First-principles data

With transition-state theory on r2SCAN+rVV10 (no better than guessing on published processes), we obtain for the initial uptake of SiHCl3 with no inhibitor on bare (100)-oriented Si substrate with p(2×2)-ordered buckled dimers vs. an a-SiO2 substrate with 4.1 surface OH groups/nm² (gas-phase precursor at a pressure of 10 Pa) (remark: this method missed its lab check on sticking probabilities; first steps on ideal surfaces, not a film's selectivity; one patch of a glass that a learned potential made; the slab has a lower form; this approach missed its lab check on selectivity) a log₁₀ of the uptake rate on bare Si relative to that on SiO2 (T = 400 °C) of 4.4, a log₁₀ of the uptake rate on bare Si relative to that on SiO2 (T = 500 °C) of 4.0 and a log₁₀ of the uptake rate on bare Si relative to that on SiO2 (T = 600 °C) of 3.6.